Calculated properties

[r²SCAN+rVV10 on rev-vdW-DF2 geometries] bare Ni(111) surface, ordered monolayer of the thiol C12H23F3S (R-SH → RS* + ½ H2, R = 12,12,12-trifluorododecyl), 3.85 molecules/nm², 1 per cell (remark: not checked against measurements; uncertain by about 0.2 μB): adsorbate-induced shift in the spin moment of the FM slab = -0.2 μB per molecule
[optB88-vdW on rev-vdW-DF2 geometries] bare Co(0001) surface, ordered monolayer of the alkyne C20H38 (R-C≡CH → RCC* + ½ H2, R = octadecyl), 3.81 molecules/nm², 1 per cell (remark: not checked against measurements; uncertain by about 0.2 μB): adsorbate-induced shift in the spin moment of the FM slab = -1.9 μB per molecule